Computed values

| formula | symmetry | method | result |
|---|---|---|---|
| LaAgPb | P6₃mc, #186 | HSE06 | computed bandgap energy 0.0 eV |
| Ra₄NpN₅ | I4, #79 | r²SCAN shifted to the HSE06 gap | computed absorption onset energy minus bandgap 0.85 eV; direct absorption onset at α = 10 μm⁻¹ 2.74 eV; direct absorption coefficient at 589 nm 0.56 per μm; ideal solar cell efficiency for a 0.5 μm thick absorber with direct absorption only 10.9 % |